Simulation summary

Within SevenNet-l3i5 (machine-learned potential), Ca4RhGa3 [Pmm2] is found to have a ΔEf of -0.5 eV per atom.
hexagonal Mg2PtAl intermetallic [P6_3/mmc] was studied in LDA (remark: doubtful: it includes the strain energy of another functional's geometry), where its ΔEf equals -0.7 eV per atom.